Formula	Space group	System	Method	Remark	Result
W2BC2	Imm2	-	N12	-	ΔHf 0.3 eV per atom
WAlO4	Pmmm	-	DFT-r2SCAN	-	near-Fermi-level density of states (DOS, window half-width ≈ 0.4 eV) 0.192 states/eV per atom
Ti10ON	P-1	-	MACE-MPA-0 (machine-learned potential)	-	energy of mixing ΔE_mix (reference states: Ti5O and Ti5N, both in space group C2/c) -0.819 meV/atom
BiAlO3	P4mm	Ti on the Al site, 1 of 8 replaced	DFT (LDA)	doubtful: it includes the strain energy of another functional's geometry	substitution energy E_sub 0.5 eV
(100)-oriented SrPtGa3 surface	Cmcm	9.4 Å thick film	r²SCAN+SOC	doubtful	near-Fermi-level density of states (DOS, window half-width ≈ 0.2 eV) 0.385 states/eV per atom
Ta2WMoC4	P3m1	neutral C monovacancy (next to 3 Mo and 3 Ta), supercell of 32 atoms	DFT-PBEsol	-	near-Fermi-level density of states (DOS, window half-width ≈ 0.4 eV) 0.406 states/eV per atom
BaCaCu2Si2	P-3m1	(11-20) surface, 8.2 Å film	DFT-r2SCAN	-	near-Fermi-level density of states (DOS, window half-width ≈ 0.2 eV) 0.887 states/eV per atom
In8GaBi2	Immm	-	PET-OMAD-S (machine-learned potential)	-	bulk modulus B0 41 GPa